Computed values

Crystal & Symmetry & System & Functional & Remark & Result \\
\hline
hydroxylated monoclinic HfO$_{2}$($\bar{1}$11) surface (2.3 terminal OH/nm², 2.3 bridging OH/nm²) & - & Cl atom (bonded to Hf of the surface) of intact adsorbed SOCl2, areal coverage of 0.76 per square nanometer & r2SCAN on r2SCAN+rVV10 geometries & partly dissociated, with a bond stretched by over 18%; at best metastable, as a reacted form is lower & Bader charge of Cl (ground state) -0.56 e; Bader charge of Cl (with the core hole, counting its charge) 0.07 e; adsorbate's gain of Bader electrons with the core hole (which overstates the charge transfer) 0.24 \\
amorphous Ga-Zn oxide (Ga:Zn = 5:1) & - & O atom (bonded to 1 Ga and 3 Zn at 1.84 to 2.16 Å), defect-free, quenched sample 6 & HSE06 on r2SCAN geometries & such values missed their lab check; a learned potential made the glass & quadrupole coupling C_Q of ¹⁷O -2.75 MHz \\
tetragonal BaTiO3 & P4mm & Sc on Ti's site, with the pure elements as reservoirs & HSE06 hybrid DFT & the perfect host is probably unstable at 0 K; a hybrid suits this metal reservoir poorly; not checked against measurements & formation energy with Fermi level in mid gap 0.21 eV; most stable charge with Fermi level in mid gap -1 e; formation energy with Fermi level at valence band top (charge -1) 1.88 eV \\
YAl3N4 & Cm & Ag on Y's site, an ordered alloy & DD-RSH-CAM & - & emission width at 300 K (electron capture at charge 0) 0.50 eV \\
amorphous In-Zn oxide (In:Zn = 1:5) & - & O atom (of a hydroxyl; neighbours Zn at 1.94 Å (which has 4 O), Zn at 1.97 Å (4 O), Zn at 2.40 Å (4 O); H at 1.014 Å; 1.01 Å from the defect) at interstitial H (charge +1; as a hydroxyl; nearest metals Zn at 2.3 Å, Zn at 2.4 Å, Zn at 2.5 Å, Zn at 2.6 Å and Zn at 3.1 Å) & r2SCAN meta-GGA & not checked against measurements; a learned potential made the glass; without the cell's charged background, about 0.2 eV higher per unit of positive charge; with the core hole its sign may differ & initial-state O 1s binding-energy shift (relative to its element's mean in the defect-free film) 0.60 eV; initial-state O 1s binding-energy shift (relative to the same atom without the defect) 0.60 eV \\
MgZnO$_{2}$ & #26 & silicon at the oxygen position, ordered alloy, lattice site 2a, coordination shell Mg ×2, Zn ×2 at avg. 1.98 Å & HSE06 hybrid DFT & - & zero phonon line (hole capture at charge +3) 2.46 eV; relaxation energy (hole capture at charge +3) 1.16 eV; mean phonon energy (hole capture at charge +3) 50 meV; classical barrier to nonradiative capture (hole capture at charge +3) 0.36 eV; emission peak if radiative (hole capture at charge +3) 1.30 eV; emission width at 300 K (hole capture at charge +3) 0.66 eV \\
diamond cubic Si & - & defect pair of a substitutional zinc impurity and an iron interstitial, charge-state-specific ground-state geometry & HSE06 hybrid DFT & - & change in formation energy at a hydrostatic volume change of -1.5% (charge -1, Fermi level at the valence band top) 57 meV; change in formation energy at a hydrostatic volume change of +1.5% (charge -1, Fermi level at the valence band top) -58 meV; change in formation energy at -2% biaxial strain in the (001) plane in the most favourable orientation (charge -1, Fermi level at the valence band top) -9 meV; change in formation energy at +2% biaxial strain in the (001) plane in the most favourable orientation (charge -1, Fermi level at the valence band top) -274 meV; change in formation energy at -1% strain under uniaxial stress along [110] in the most favourable orientation (charge -1, Fermi level at the valence band top) -62 meV; change in formation energy at +1% strain under uniaxial stress along [110] in the most favourable orientation (charge -1, Fermi level at the valence band top) -72 meV \\
B/P co-doped amorphous silica (3 B and 2 P per 14 Si, Si$_{28}$B$_{6}$P$_{4}$O$_{75}$ supercell) & - & reaction B-O + CH3OH → B-OCH3 + H-O of one molecule with one B-O bond, one typical 1.36 Å bond, attacked B coordination: 3 O, leaving O coordination: 1 B + 1 Si, angle at leaving O: 139°, molecule adjacent, before reaction & r2SCAN+rVV10 & the glass is a bond-switching model; other bonds change too & Bader charge of the attacked B 2.43 e; Bader charge of the leaving O -1.62 e; Bader charge of the molecule's O -1.27 e; Bader charge of the transferred H 0.67 e \\
W monomer on Ta(110) with a quarter of the first-layer atoms replaced by Pt & - & - & transition-state theory on r2SCAN+rVV10 & not checked against measurements; the added element's arrangement is assumed & rate per path of hopping in the easiest direction (25 °C) 5.7e-18 s⁻¹; rate per path of hopping in the easiest direction (100 °C) 5.7e-12 s⁻¹; rate per path of hopping in the easiest direction (250 °C) 4e-05 s⁻¹; rate per path of hopping in the easiest direction (400 °C) 0.25 s⁻¹ \\
amorphous In-Zn oxide (In:Zn = 1:2) & - & O atom (bonded to 1 In and 3 Zn; 3.30 Å from the defect) at an O vacancy holding two H (charge 0; as two H on metals; the missing O was bonded to 1 In and 3 Zn; nearest metals Zn at 1.9 Å, Zn at 2.0 Å, In at 2.1 Å, Zn at 2.7 Å and Zn at 2.9 Å) & r2SCAN meta-GGA & not checked against measurements; a learned potential made the glass; with the core hole its sign may differ & initial-state O 1s binding-energy shift (relative to its element's mean in the defect-free film) -0.44 eV; initial-state O 1s binding-energy shift (relative to the same atom without the defect) -0.07 eV \\
zinc-blende GaP & F-43m & Li on Ga's site & HSE06 hybrid DFT & a further charge may be stable & highest stable charge 0.00 e; lowest stable charge -2 e \\
(101) surface of α-cristobalite SiO$_{2}$ with 4.9 F/nm² & - & ligand transfer F* + CH3OH → OCH3* + HF, which hands OCH3 to a top Si atom (originally bonded to 3 O and 1 F), 1.63 nm² slab cell & transition-state theory on rev-vdW-DF2//r2SCAN+rVV10 & r2SCAN+rVV10 missed its lab check on barriers & log10 of the rate of crossing the barrier in s⁻¹ (from the gas at 1 Torr, per free site, 150 °C) -7.9; log10 of the rate of crossing the barrier in s⁻¹ (from the gas at 1 Torr, per free site, 250 °C) -6.1; log10 of the rate of crossing the barrier in s⁻¹ (from the gas at 1 Torr, per free site, 350 °C) -4.9; log10 of the rate constant of crossing the barrier in s⁻¹ (from the adsorbed state, 150 °C) -0.7; log10 of the rate constant of crossing the barrier in s⁻¹ (from the adsorbed state, 250 °C) 1.6; log10 of the rate constant of crossing the barrier in s⁻¹ (from the adsorbed state, 350 °C) 3.2 \\
hexagonal-phase La$_{2}$O$_{3}$(0001), bare & - & band of the antisymmetric La-O stretch of O bonded to three La and Mo (mixed with the La-O stretch of O bonded to La and Mo; 2 modes per cell) at the reacting site after the step MoO2Cl2 → MoO2Cl* + Cl*, 1.2 nm² per periodic cell & DFT (PBEsol) & not checked against measurements; the product may have lower forms; less sure, as it couples to atoms that were held & infrared intensity (per cell, field normal to the surface) 0.1 km/mol \\
the reaction CH3CH2I* → C2H5* + I* on Ir(111) precovered with 2.9 CH2CHCH2 per nm² & - & 1.03 nm² cell & harmonic transition-state theory on r2SCAN+rVV10//rev-vdW-DF2 & the same calculation in rev-vdW-DF2 missed its lab check on clean surfaces' barriers; the program warned about an electronic state; the layer rearranges into a higher form than its reference, and a lower one may exist; any barrier to entering the layer is left out & log10 of the reaction probability per collision from the gas (300 °C, if the layer doesn't block it) 0.0 \\
a shorted capacitor of wurtzite Al0.86Sc0.14N (0001) between Mo-ended MoN(0001) electrodes & - & 8 cation planes thick, ordered alloy with zigzag chains of the rarer cation, NiAs-type MoN strained to fit the film, abrupt single-domain model, at the interface that the polarization points away from & r2SCAN+rVV10 & not checked against measurements & distance from the film's outermost cations to the electrode's first plane 2.59 Å; buckling of the electrode's first plane 0.14 Å; Bader charge of the nearer half of the electrode 3.72 e/nm²; mean Bader charge of the film's outermost N -2.09 e; greatest height of the film's N beyond its outermost cations 0.86 Å \\
gaseous HfCl3(OSiH3) & - & name: trichloro(siloxo)hafnium & binary-encounter-Bethe (BEB) theory on G0W0 levels//ωB97X-D3(BJ) & not checked against measurements & electron-impact ionization rate coefficient (Maxwellian electrons, kT = 2 eV) 2.9e-16 m³/s; electron-impact ionization rate coefficient (Maxwellian electrons, kT = 3 eV) 3.1e-15 m³/s; electron-impact ionization rate coefficient (Maxwellian electrons, kT = 5 eV) 2.4e-14 m³/s; electron-impact ionization rate coefficient (Maxwellian electrons, kT = 10 eV) 1.3e-13 m³/s \\
O(2×2)/Ru(0001) surface with hcp-site O at 1/4 ML coverage & - & C atom (bonded to 2 H, N and C; C-N 1.47 Å, C-C 1.52 Å) of intact adsorbed Hf(NEtMe)4, areal coverage of 0.57 per square nanometer & PBEsol ΔSCF on r2SCAN+rVV10 geometries & not checked against measurements & core-level C 1s binding-energy shift (relative to C bonded to 2 H, N and C in gaseous Hf(NEtMe)4, after adding the adsorbate-free surface's work function) -0.11 eV \\
Al substituting for Si at the (111) twin boundary in MnP-type NiSi & - & one solute atom per 1.14 nm² & r2SCAN meta-GGA & not checked against measurements; the cut leaves faces that lie above the crystal's plain ones & Rice-Wang change in the work of separation per solute atom (negative if embrittling) (solute at its most stable site on either fracture surface) -0.30 eV; change in the work of separation per area (solute at its most stable site on either fracture surface) -0.04 J/m²; free-surface segregation energy from a substitutional site in bulk NiSi (negative if bound) (solute at its most stable site on either fracture surface) -0.22 eV \\
CuAu-I ordered InGaAs2 & P-4m2 & Rh on Ga's site, net spin 1 μB at charge +1 and 2 μB at charge 0 & DD-r2SCAN & the spin is unsure & mass-weighted displacement ΔQ between the charge states (+1/0) 2.51 amu^½ Å; largest displacement of an atom between the charge states (+1/0) 0.11 Å \\
cubic diamond (C) & - & defect pair of a substitutional germanium impurity and a substitutional magnesium impurity, charge-state-specific ground-state geometry & HSE06 hybrid DFT & - & change in formation energy at a hydrostatic volume change of -1.5% (charge -1, Fermi level at the valence band top) 843 meV; change in formation energy at a hydrostatic volume change of +1.5% (charge -1, Fermi level at the valence band top) -828 meV; change in formation energy at -2% biaxial strain in the (001) plane in the most favourable orientation (charge -1, Fermi level at the valence band top) 1670 meV; change in formation energy at +2% biaxial strain in the (001) plane in the most favourable orientation (charge -1, Fermi level at the valence band top) -2284 meV; change in formation energy at -1% strain under uniaxial stress along [110] in the most favourable orientation (charge -1, Fermi level at the valence band top) 262 meV; change in formation energy at +1% strain under uniaxial stress along [110] in the most favourable orientation (charge -1, Fermi level at the valence band top) -634 meV \\
amorphous SiBCN with 8% H (modelled as Si28B24N54C8H10) & - & reaction Si-C + CH3OH → Si-OCH3 + H-C of one molecule with one Si-C bond, at one 1.81 Å bond picked as typical, with the attacked Si bonded to 2 N and 2 C, and the leaving C to 2 B and 2 Si at angles of 81°, 104° and 132° to the bond & r2SCAN+rVV10 & not checked against measurements; the glass is a bond-switching model; this glass's gap and easiest reactions may be those of defects & energy of the molecule beside the bond before it reacts (relative to the free gas and the empty glass) -0.85 eV \\
WSi$_{2}$ & #139 & vacancy-assisted rhodium migration, occupying the W lattice site, associated with a missing W atom & RPBE on r2SCAN geometries & not checked against measurements; an upper bound; activation energies built on it missed their lab check & migration barrier (within the (001) plane) 6.33 eV; upper bound on the migration barrier (in all three dimensions) 7.22 eV; top of the highest hop in which the guest moves (above the lowest guest-vacancy pair) 5.07 eV \\
clean GaN(10$\bar{1}$0) surface & - & C atom (bonded to H, O and 2 C) of intact adsorbed AlMe2(OiPr), areal coverage of 1.01 per square nanometer & PBEsol ΔSCF on r2SCAN+rVV10 geometries & not checked against measurements; at best metastable, as a reacted form is lower & core-level C 1s binding-energy shift (relative to C bonded to H, O and 2 C in gaseous AlMe2(OiPr)) -0.58 eV \\
clean Mo(110) surface & - & Hf atom (bonded to O, H and 11 C, and to Mo of the surface) of intact adsorbed Hf(MeCp)2Me(OMe), areal coverage of 0.65 per square nanometer & PBEsol ΔSCF on r2SCAN+rVV10 geometries & not checked against measurements; partly dissociated, with a bond stretched by over 18%; at best metastable, as a reacted form is lower; less sure for a transition metal in a compound & core-level Hf 4f7/2 binding-energy shift (relative to Hf bonded to O and 11 C in gaseous Hf(MeCp)2Me(OMe), after adding the adsorbate-free surface's work function) 0.23 eV \\
non-crystalline In–Ga–Zn oxide with [In]:[Ga]:[Zn] = 1:3:2 & - & Zn atom (bonded to 4 O; 2.91 Å from the defect) at an O vacancy with one H 3.6 Å away (charge -1; as H on metal; the missing O was bonded to 1 Ga and 3 Zn; the metals nearest to the vacant site are Zn at 1.2 Å, Ga at 1.6 Å, Zn at 2.4 Å, Ga at 3.0 Å and Ga at 3.5 Å) & LAK on r2SCAN geometries & such values missed their lab check; a learned potential made the glass; metals trap two of the electrons, and in HSE06 such forms are almost never as stable as charge +1 & quadrupole coupling C_Q of ⁶⁷Zn 49.0 MHz \\
BAs & F-43m & N on As's site at the As core of the 30° Shockley partial, Burgers vector 1/6⟨112⟩, line along ⟨110⟩, glide plane (111), core structure: glide set, with its core atoms paired along the line, one defect per 13.5 Å of line & r2SCAN meta-GGA & - & distance from N to its nearest atom (at the core, charge -2) 1.53 Å; Löwdin charge of N (at the core, charge -2) -0.41 e; distance of its best site from the core's centre (charge -2) 0.9 Å; excess Voronoi volume of its best site in the clean core (charge -2) 12.8 % \\
hydroxylated rutile SnO2(110), with 4.7 terminal OH and 4.7 bridging OH per nm² & - & ordered monolayer of the aminosilane C12H29NSi (O-H* + R-SiMe2(NMe2) → O-SiMe2R* + HNMe2, R = octyl), 3.11 × 10¹⁴ molecules/cm², 2 per cell & r2SCAN+rVV10 on rev-vdW-DF2 geometries & not checked against measurements; sensitive to the slab's thickness & reaction energy per molecule (from the uncoated surface and the gas, negative if favourable) -0.79 eV \\
Al$_{2}$SbAs & #115 & nickel interstitial, ordered alloy, at the chemical-potential limit that minimizes the defect formation energy, μ_Ni = -0.86 eV referenced to the element & r2SCAN+rVV10 with HSE06 band edges & a lower state may be missing; not checked against measurements & formation energy with Fermi level at valence band top (charge +2) 1.73 eV; formation energy with Fermi level at valence band top (charge +1) 1.73 eV; formation energy with Fermi level at valence band top (charge 0) 2.04 eV; formation energy with Fermi level at valence band top (charge -1) 3.80 eV; formation energy with Fermi level at valence band top (charge -2) 5.32 eV; formation energy with Fermi level in mid gap 2.04 eV \\
germanium monovacancy near the interface of SiO$_{2}$ with the (001) face of germanium & - & d = 4.9 Å into Ge from interface 1, 4 bonded Ge neighbours & r2SCAN meta-GGA & one site in one model; not converged with the cell's size; the same calculation in HSE06 missed its lab check & effective correlation energy U (charge -1) 0.17 eV; effective correlation energy U (charge -2) 0.46 eV \\
SiCl$_{4}$* → SiCl$_{3}$* + Cl* on the Si-terminated tetragonal MoSi$_{2}$(112) surface with 4.0 N(CH$_{3}$)$_{2}$/nm² preadsorbed & - & slab cell with a surface area of 1.24 nm² & harmonic transition-state theory on rev-vdW-DF2 & this method missed its lab check on clean surfaces' barriers; the barrier may be too low, as DFT didn't follow the whole path; may be too fast, as any rise to the separated fragments isn't counted & log10 of the forward rate constant in s⁻¹ (200 °C) 4.1; log10 of the forward rate constant in s⁻¹ (300 °C) 5.7; log10 of the forward rate constant in s⁻¹ (400 °C) 6.9; log10 of the reaction probability per collision from the gas (300 °C, if the layer doesn't block it) -7.2 \\
aqueous cleavage of the Si-O bond of Si(OH)2-O in the ring Si(OH)2O(SiH2O)3 (a cluster model of SiO2) by two HF & - & with 3 extra water molecules treated explicitly, 1 mol L⁻¹ preassembled etchant, via an associative pathway & ωB97M-V/C-PCM//B3LYP-D4 & this method missed its lab check; in ωB97M-V/SMD it lies below a neighboring minimum, so is no barrier from that side & Gibbs energy of the second transition state relative to the separated reactants (H transfer, 25 °C) 32.5 kJ/mol \\
ZnInGaO4 & R3m & Ba on In's site & DD-RSH-CAM & - & displacement of the Ba atom from the lattice site (charge +1) 0.45 Å \\